According to optB88-vdW//r²SCAN+rVV10, bis(tert-butylimido)bis(dimethylamido)molybdenum adsorbed on a full inhibitor layer of pyridine (bound by pyridine → C5H4N* + ½ H2; 4.7 per nm²) on bare W(110) slab (1.48 nm² cell) (remark: not checked against measurements) has a molecular adsorption energy (negative if bound) of -0.97 eV. According to r²SCAN+rVV10, dimethylbis(methylcyclopentadienyl)hafnium adsorbed on a full inhibitor layer of acetic acid (bound by AcOH + OH* → C2H3O2* + H2O; 3.4 per nm²) on amorphous SiO2 film surface with an areal OH density of 4.1/nm² (1.45 nm² cell) (remark: not checked against measurements; one patch of a glass that a learned potential made; the slab has a lower form) has a molecular adsorption energy (negative if bound) of -0.88 eV. At the rev-vdW-DF2//r²SCAN+rVV10 level, trihydrido(trimethylamine)aluminium adsorbed on bare Ru(0001) slab (1.01 nm² cell) (remark: this method missed its lab check on desorption) shows a molecular adsorption energy (negative if bound) of -4.09 eV. According to optB88-vdW//r²SCAN+rVV10, MoOF4 adsorbed on a full inhibitor layer of acetic acid (bound by AcOH → C2H3O2* + ½ H2; 5.6 per nm²) on bare TiN(100) (1.78 nm² cell) (remark: not checked against measurements; its electronic state is in doubt; the adsorbed precursor is ionized, so this holds only at about one per cell) has a molecular adsorption energy (negative if bound) of -1.27 eV.